DFT-HSE06 run on O₆ScY₃ (Cmc2₁), Al-on-Sc substitution (Al_Sc), sublattice concentration 1/4 (remark: doubtful: a label or description may not fit the structure that was computed) finished: average distance from the dopant site to its 5 nearest neighbors = 2.049 Å
DFT-PBEsol run on Ag₂O₇S₂ (P1̄), Zn-on-Ag substitution (Zn_Ag) (5-fold site), sublattice concentration 1/8 finished: average distance from the dopant site to its 5 nearest neighbors = 2.064 Å, change in average atomic volume = 4.735 %
DFT-PBEsol run on Bi₆O₈S (R3̄), Ge-on-Bi substitution (Ge_Bi), 8.33% Ge doping finished: average distance from the dopant site to its 5 nearest neighbors = 2.206 Å, change in average atomic volume = 0.691 %
DFT-r2SCAN run on α-C₃Mg₂, Sb-on-Mg substitution (Sb_Mg), sublattice concentration 1/12 (remark: doubtful: the result may have an error that comes from the set-up or the analysis) finished: average distance from the dopant site to its 5 nearest neighbors = 2.602 Å
DFT-r2SCAN run on tetragonal WO3 (P4/ncc), Pt substituting for W, 1 in 8 finished: average distance from the dopant site to its 5 nearest neighbors = 1.901 Å
DFT-r2SCAN run on Sc₅Te₃ (P3̄1m), In-on-Sc substitution (In_Sc) (5-fold site), sublattice concentration 1/30 (remark: doubtful: a label or description may not fit the structure that was computed) finished: average distance from the dopant site to its 5 nearest neighbors = 2.900 Å
DFT-r2SCAN run on Ge₂PdY (C2/m), Ni-on-Pd substitution (Ni_Pd), sublattice concentration 1/8 finished: average distance from the dopant site to its 5 nearest neighbors = 2.393 Å
DFT-r2SCAN run on HfN₂W₃ (P4mm), Bi-on-W substitution (Bi_W) (site 3 of 3), 8.33% Bi doping (remark: doubtful: the cell's symmetry or starting geometry may have kept it from a lower structure) finished: average distance from the dopant site to its 5 nearest neighbors = 2.512 Å
DFT-PBEsol run on Al₆Ge₅ (R3̄c), C-on-Al substitution (C_Al), 2.78% C doping (remark: doubtful: the cells may differ in a second way, such as a distortion that only some of them made, so their differences needn't come from the stated change) finished: average distance from the dopant site to its 5 nearest neighbors = 2.295 Å
DFT-r2SCAN run on Y4C5 (Pbam), Hf substituting for Y (5-fold site), 1 in 16 (remark: doubtful: the cells may differ in a second way, such as a distortion that only some of them made, so their differences needn't come from the stated change) finished: average distance from the dopant site to its 5 nearest neighbors = 2.335 Å